DFT results

Pd8InSn2 in C2/m, on the lattice of Au8InSn2 | DFT-r2SCAN | Debye temperature from elastic constants: 161.3 K
C₆H₁₈BGaO in P2₁/c, #14, at 0.5 GPa | rVV10 | calculated band-gap energy: 5.31 eV
calcium phosphide in P6₃/mmc, #194 | DFT-PBEsol | calculated minimum direct band gap: 1.538 eV
Cu₂MnHfS₄ in Fmm2, #42 | HISS | calculated band-gap energy: 3.29 eV
mercury gallium selenide in I4̄, #82, on the lattice of HgGa2S4 | DFT-r2SCAN | ⟨dNN⟩: 2.400 Å | mean distance between the selenium site and the 3 closest atoms: 2.448 Å
MgIn2SiN4 in I-42m | DSH | calculated minimum direct band gap: 2.889 eV
RhAgP₂O₈ in C2/m, #12, +3% biaxial strain in the (001) plane, other dimensions held | PBEsol+DMFT | maximum long-time d-shell magnetic moment in the paramagnetic phase: 0.064 μB | largest instantaneous d-shell moment m_inst: 1.088 μB | effective mass enhancement: 1.024
CoNiAs in P6̄2m, #189 | DFT (LDA) | N(E) within ~0.2 eV of EF: 0.767 states/eV per atom
TiPtO₄ in Imm2, #44 | DFT-PBEsol | N(E) within ~0.4 eV of EF: 0.164 states/eV per atom | ΔE vs. P2/m order: 10.41 meV/atom
Al₂Si₂O₇ in P2₁/c, #14 | MACE-MPA-0 (machine-learned potential) | lowest optical phonon frequency at Γ (imaginary shown as negative): 137.1 cm-1
PbFCl-type bismuth oxide bromide | HSE06+D3 | conduction-band effective mass: 0.35 m_0
WC-type ruthenium monoboride, -1.6% uniaxial strain along [11-20] | OFR2 | N(E) within ~0.2 eV of EF: 0.266 states/eV per atom | average Fermi velocity: 6.787 10⁵ m/s | strain energy per atom: 4.028 meV/atom | uniaxial stress σ (positive in tension): -8.027 GPa
H4PbNCl3 in R3 | DFT (LDA) | conduction-band effective mass: 0.50 m_0
Sr4Ag3Sn in Pmm2 | DFT-r2SCAN | N(E) within ~0.2 eV of EF: 0.673 states/eV per atom
SnSi₆C₃ in R3m, #160 | GFN1-xTB (tight binding) | N(E) within ~0.2 eV of EF: 0.180 states/eV per atom
Ga₂AlN₂P in P6₃mc, #186, -4.5% uniaxial strain along [1-100] | r2SCAN+rVV10 | atomic volume: 13.6 Å³ per atom
SiCl₃ in R3̄, #148 | TASK (remark: doubtful) | direction-averaged hole mass mh (harmonic mean): 2.684 m_0
Lu₂InGa₂N₅ in I4mm, #107 | DFT-r2SCAN | onset energy of strong light absorption (abs. coeff. 10/μm): 2.951 eV | R at 589 nm: 26.63 % | refractive index at 589 nm: 3.100 | refractive index at 193 nm: 2.191 | k at 193 nm: 1.671
Au₄Zn₂Al in I4/mmm, #139, +2.4% biaxial strain in the (001) plane | DFT-r2SCAN | cell length a: 6.152 Å | c lattice constant: 6.343 Å | density: 13.08 g/cc | ⟨dNN⟩: 2.692 Å | shortest Zn–X distance (X in the first shell): 2.692 Å | maximum first-shell Zn–neighbour separation r_max: 2.692 Å
VFeCoGa in F4̄3m, #216, -1.6% uniaxial strain along [001] | DFT-PBEsol | atomic volume: 11.3 Å³ per atom
Li₃AcSb₂ in P3̄m1, #164 | N12-SX | conduction-band effective mass: 0.21 m_0
BeCd₂SSe₂ in Cm, #8 | SCAN | conduction-band effective mass: 0.16 m_0
Ti2P2O9 in P21/c, +0.8% uniaxial strain along [010] | DFT-r2SCAN | strain energy per atom: 0.199 meV/atom | uniaxial stress σ (positive in tension): 0.557 GPa
Ti₃SnC in Pm3̄m, #221 | DFT-PBEsol | formation energy: -0.68 eV/atom